DFT results

Crystal; Space group; Case; Method; Result
2H-MoS2; P6_3/mmc, hexagonal; neutral Li interstitial (Li_i), 24-site supercell; r²SCAN+rVV10; largest atomic shift in the host crystal 0.944 angstrom
ordered PtS0.4Se1.6; P-3m1, trigonal; neutral Pt self-interstitial (Pt_i), 45-site supercell; GFN1-xTB (tight binding); average DOS within approximately ±0.4 eV of the Fermi level 0.385 states/eV per atom
Cs2ReCl6; Fm-3m, cubic; Ga at the Re position (Ga_Re), on 1 of 4 sublattice sites; vdW-DF2; "calculated largest energy gap near the Fermi level 0.785 eV; calculated E_LUMO − E_HOMO 0.000 eV"
Gd4LuSc3O12; P-1, triclinic; -; hybrid DFT (HSE06); calculated VBM–CBM gap 6.05 eV